First-principles data

| Formula | Case | Functional | Remark | ΔBE(C 1s) vs. gas-phase iPrOH C bonded to H, O and 2 C [eV] | Initial-state part of the C 1s shift (relative to C bonded to H, O and 2 C in gaseous iPrOH) [eV] | Final-state (screening) part of the C 1s shift (relative to C bonded to H, O and 2 C in gaseous iPrOH) [eV] |
|---|---|---|---|---|---|---|
| clean monoclinic HfO2(001) surface | C atom (in C3H7O; bonded to H, O and 2 C) of reacted iPrOH (split into C3H7O (on Hf) and H (on O)), areal coverage of 0.95 per square nanometer | r2SCAN ΔSCF on r2SCAN+rVV10 geometries | not checked against measurements; the surface is metastable, as it has a lower form; other products may be lower | -0.45 | 0.85 | -1.30 |